Simulation summary

crystal  space group  case  theory  remark  result
Cr3MnGa2  P4mm  -  LDA  -  density of electronic states g(E) within roughly 0.4 eV on either side of the Fermi level 0.814 states/eV per atom
Nb3Ru7Ir2  P-4m2  neutral Nb vacancy (next to 4 Ir and 8 Ru), 48-atom cell  r2SCAN+SOC  doubtful: the average over energy may be far from the value at the Fermi level itself, and can even change the other way  density of electronic states g(E) within roughly 0.4 eV on either side of the Fermi level 1.010 states/eV per atom
Al4Ga3CuBa2  C222  point defect Pb_{Ga} (5-fold site), substitution level 1/9  PBEsol  -  density of electronic states g(E) within roughly 0.4 eV on either side of the Fermi level 0.357 states/eV per atom
moncheite (platinum ditelluride)  -  point defect Sn_{Te}, 8.33% Sn doping  PBEsol  -  density of electronic states g(E) within roughly 0.4 eV on either side of the Fermi level 0.357 states/eV per atom
Al5Ni2RhRu2  P4mm  neutral point defect V_{Ru} (8-fold site), 40-atom host supercell  LDA  -  density of electronic states g(E) within roughly 0.4 eV on either side of the Fermi level 0.419 states/eV per atom
Au13Ag3  Amm2  Li substituting for Ag (next to 2 Ag and 10 Au), 1 in 6  r2SCAN  doubtful  density of electronic states g(E) within roughly 0.4 eV on either side of the Fermi level 0.254 states/eV per atom
NbRbCs2OF5  I4mm  point defect In_{Nb}, substitution level 1/4  HSEsol  doubtful: a missing or small moment may come from starting with too little spin, or none  density of electronic states g(E) within roughly 0.4 eV on either side of the Fermi level 0.210 states/eV per atom
LaCaN4  C2  neutral point defect H_{i}, 24-atom host supercell  r2SCAN  -  density of electronic states g(E) within roughly 0.4 eV on either side of the Fermi level 0.429 states/eV per atom
Nb3TiC2N2  R3m  -  r2SCAN+D3(BJ)  -  density of electronic states g(E) within roughly 0.4 eV on either side of the Fermi level 0.306 states/eV per atom
InGeGaTe3  P3m1  neutral Te vacancy (next to 3 Ga and 3 In), 24-atom cell  LDA  -  density of electronic states g(E) within roughly 0.4 eV on either side of the Fermi level 0.393 states/eV per atom
Hf3Zr2S8Te2  P-3m1  P substituting for S (site 1 of 4), 1 in 32  HSE06+D3(BJ)  -  density of electronic states g(E) within roughly 0.4 eV on either side of the Fermi level 0.106 states/eV per atom
Fe4Mn3  R3  -  HSE06  -  density of electronic states g(E) within roughly 0.4 eV on either side of the Fermi level 0.467 states/eV per atom; electron spin polarization in an energy window around E_F -65.22 %; highest spin moment of any atom 3.591 Bohr magnetons
MoW2NbSe8  Cm  -  HSE06+D3(BJ)  -  density of electronic states g(E) within roughly 0.4 eV on either side of the Fermi level 0.199 states/eV per atom
Sn2NiSrGe  I4mm  neutral point defect V_{Ge}, 25-atom host supercell  HSE06  -  density of electronic states g(E) within roughly 0.4 eV on either side of the Fermi level 0.303 states/eV per atom
Au2In2SnSb  P-4m2  Ge substituting for Sb, 1 in 4  PBEsol  -  density of electronic states g(E) within roughly 0.4 eV on either side of the Fermi level 0.414 states/eV per atom
Zr4SiC2  P21/m  neutral point defect V_{Si}, 28-atom host supercell  r2SCAN  -  density of electronic states g(E) within roughly 0.4 eV on either side of the Fermi level 0.525 states/eV per atom